Calculated properties

compound  space group  case  functional  remark  result  measured
HfNiSi  I4/mmm  -  r²SCAN  -  E_f -0.83 eV atom⁻¹  -
In3AlP4  R3m  on the lattice of In3AlAs4  HSE06  without LO-TO splitting  highest Γ-point phonon frequency 395 1/cm  -
Zr2MoRu  Fm-3m  -  PET-OMAD-S (machine-learned potential)  -  polycrystalline P-wave velocity 4.846 km s⁻¹; vt (polycrystal) 2.160 km s⁻¹; θD^el 280.5 K  -
Y4InAl  P-6m2  -  PBEsol  -  volume 26.5 Å³/atom  -
Zn6TiO8  Fm-3m  +1.5% uniaxial strain along [111], other dimensions held  r²SCAN  without LO-TO splitting  highest Γ-point phonon frequency 627 1/cm  -
NbSi  Pm-3m  -  r²SCAN  -  E_f -0.15 eV atom⁻¹  -
Sn2Ge2Se3Te  Pm  +4.5% uniaxial strain along [010], other dimensions held  r²SCAN+rVV10  -  lowest optical phonon frequency at Γ (imaginary shown as negative) 27.87 1/cm  -
Tl2SeI4  I4/mmm  -  DD-RSH-CAM  -  calculated VBM–CBM gap 2.34 eV  -
MgCdO2  R3m  at 4 GPa  PBEsol  without LO-TO splitting  highest Γ-point phonon frequency 588 1/cm  -
SrAl3Si  I4mm  -  PBEsol  -  unscreened plasma energy averaged over polarisation directions 5.125 eV; ab-plane unscreened plasma frequency 5.848 eV; free-carrier plasma energy in the c direction 3.223 eV; directionally averaged resistivity–mean free path product 15.58 10⁻¹⁶ Ω m²; basal-plane resistivity scaling figure of merit (ρ0λ) 12.48 10⁻¹⁶ Ω m²; bulk resistivity × MFP, c direction 31.06 10⁻¹⁶ Ω m²  -
BaPt2Zn2  I4/mmm  +1.12% shear strain between [100] and [001]  PBEsol  -  lowest optical phonon frequency at Γ (imaginary shown as negative) 60.39 1/cm  -
RbKMgH4  I4mm  -  r²SCAN+D3(BJ)  -  E_f -0.37 eV atom⁻¹  -
MgAu2SiTe4  I-42m  -  PET-OMat-S (machine-learned potential)  -  volume 31.4 Å³/atom  -
Cs2MoF5  P4/mmm  +1.5% biaxial strain in the (001) plane  PET-OMat-S (machine-learned potential)  not the ground state; without LO-TO splitting  highest Γ-point phonon frequency 507 1/cm  -
hexagonal La2O3  P-3m1  -  r²SCAN  -  static dielectric constant 26.1  static permittivity = 30 (approximate value)
Fe6AlGe  P4/mmm  -  r²SCAN+rVV10  -  magnetic moment per atom 1.83 μ_B/atom  -